Simulation summary

| compound | symmetry | case | theory | remark | result |
|---|---|---|---|---|---|
| Sr$_{2}$TiRuO$_{6}$ | No. 87 | substitutional fluorine impurity at the oxygen site (F$_{O}$) (6-fold site), 16.7% F | GGA-PBEsol | doubtful | density of states within about 0.4 eV of the Fermi level 0.311 states/eV per atom; spin polarisation near the Fermi level -43.22 % |
| trigonal intermetallic Ga2AlBi3 | P3m1 | Tl substitutional on Al (Tl(Al)), 1 out of 4 | PBE+D3(BJ) | - | density of states within about 0.4 eV of the Fermi level 0.113 states/eV per atom |